r2SCAN+SOC predicts that Mg4La4Al3CdIn4 in P-43m, #215 has a formation energy from the elements of -0.34 eV atom⁻¹.
r²SCAN gives LaCuV2O7Cl in P4/mmm, #123 a formation energy from the elements of -2.45 eV atom⁻¹.